Compound, Space group, Functional, Photon energy at which the direct absorption coefficient reaches 1 μm⁻¹ [eV], Calculated excess of the optical onset over the energy gap [eV], Photon energy at which the direct absorption coefficient reaches 10 μm⁻¹ [eV], 589 nm absorption coefficient due to k-conserving transitions [per μm], Ideal solar cell efficiency for a 0.5 μm thick absorber with direct absorption only [%]
Mn3Na2Br8, "R-3m, No. 166", r²SCAN+U+rVV10 shifted to the HSE06 gap, 5.00, 0.59, 5.59, 0.00, 0.0
KTl2CrBr6, R-3, r²SCAN+U+rVV10 shifted to the HSE06 gap, 3.04, 0.42, 3.56, 0.00, 4.1
monoclinic CuF2, P21/c, r²SCAN shifted to the HSE06 gap, 4.88, 0.18, 4.90, 0.00, 0.0
SnPbBrCl3, "Cmcm, No. 63", r²SCAN+rVV10 shifted to the HSE06 gap, 3.05, 0.02, 3.06, 0.00, 4.0